Calculated properties

ordered Ge₀.₆₂₅Si₀.₃₇₅O₂ [P3₁21] was studied in r²SCAN, where its formation enthalpy equals -2.2 eV atom⁻¹.
Y₃CuO₅ [P2₁/m] was studied in r²SCAN, where its formation enthalpy equals -3.2 eV atom⁻¹.
Within r²SCAN, Sr₃VSb₃ [Cmce] is found to have a formation enthalpy of -1.0 eV atom⁻¹.
Within r²SCAN, Fe2Co3Sn [P-3m1] is found to have a formation enthalpy of -0.1 eV atom⁻¹.
Ni7B [R-3] was studied in r²SCAN, where its formation enthalpy equals 0.0 eV atom⁻¹.
Al2HfSe5 [C2/m] was studied in r2SCAN+rVV10, where its formation enthalpy equals -1.2 eV atom⁻¹.
Within r2SCAN+rVV10, BiAl₃Te₃ [Cm] is found to have a formation enthalpy of -0.4 eV atom⁻¹.
CoGeMo₂Se₆ [P1] was studied in r2SCAN+rVV10, where its formation enthalpy equals -0.5 eV atom⁻¹.
Within r²SCAN, BeB₄O₆(OH)₂ [P2₁] is found to have a formation enthalpy of -2.3 eV atom⁻¹.
Si₃S₇ [P1̄] was studied in r2SCAN+rVV10, where its formation enthalpy equals -0.7 eV atom⁻¹.
Within r2SCAN+U, Sr₄NiO₅ [Immm] is found to have a formation enthalpy of -2.7 eV atom⁻¹.
Co₂Ru₅ [P3̄m1] was studied in r²SCAN, where its formation enthalpy equals 0.1 eV atom⁻¹.
PtTi2O6 [P21/c] was studied in r²SCAN, where its formation enthalpy equals -2.4 eV atom⁻¹.
ZrTi2C [P3m1] was studied in r²SCAN, where its formation enthalpy equals -0.5 eV atom⁻¹.
In the lab, ZnSiO3 (C2/c) shows a formation enthalpy of -1262 kJ/mol, or -2.616 eV/atom (monoclinic, 298 K). clinopyroxene ZnSiO₃ was studied in r²SCAN, where its formation enthalpy equals -2.5 eV atom⁻¹.
AlNbIrTe₅ [Pnma] was studied in r2SCAN+rVV10, where its formation enthalpy equals -0.5 eV atom⁻¹.
LaCo₂Ni₃ [Pmma] was studied in r²SCAN, where its formation enthalpy equals -0.1 eV atom⁻¹.
KSr₅Ti₄NbVN₁₂ [P4mm] was studied in r²SCAN, where its formation enthalpy equals -1.4 eV atom⁻¹.
Within r²SCAN, Zr₄Sb₂O₁₁ [C2/c] is found to have a formation enthalpy of -3.0 eV atom⁻¹.
TiSe₃ [P2₁/m] (spin-paired calculation) was studied in r2SCAN+rVV10, where its formation enthalpy equals -1.0 eV atom⁻¹.
Mg4V4Cr5Cu4Zn3Sn4 [C2/m] was studied in r²SCAN, where its formation enthalpy equals 0.0 eV atom⁻¹.
SrNi₂C₂ [I4/mmm] was studied in r²SCAN, where its formation enthalpy equals 0.2 eV atom⁻¹.
RhTaMoO7 [P21/c] was studied in r2SCAN+rVV10, where its formation enthalpy equals -2.2 eV atom⁻¹.
monoclinic perovskite BiMnO₃ [C2/c] was studied in r2SCAN+U, where its formation enthalpy equals -1.7 eV atom⁻¹.
Within r2SCAN+rVV10, Zn₄PF₅ [P2] is found to have a formation enthalpy of -2.0 eV atom⁻¹.
Within r²SCAN, AlSiP [P3m1] is found to have a formation enthalpy of -0.4 eV atom⁻¹.
Within r2SCAN+rVV10, FeTiAsSe2 [P21/m] is found to have a formation enthalpy of -0.7 eV atom⁻¹.
Li₄IrO₄ [C2/m] was studied in r²SCAN, where its formation enthalpy equals -1.6 eV atom⁻¹.
Within r²SCAN, TiGeRuO₆ [Pc] is found to have a formation enthalpy of -2.1 eV atom⁻¹.
Within r²SCAN, Fe₆Be₇ [R3̄m] is found to have a formation enthalpy of -0.1 eV atom⁻¹.
Within r²SCAN, K₄BN₂Cl [P2₁/c] is found to have a formation enthalpy of -0.9 eV atom⁻¹.
Within r²SCAN, Pd₂HgPb [Fm3̄m] is found to have a formation enthalpy of -0.2 eV atom⁻¹.